Cd4Hg2S4TeSe (#1) (+4.5% equibiaxial strain in (001), other strain components zero) was studied in PBEsol0, where its computed bandgap equals 1.47 eV.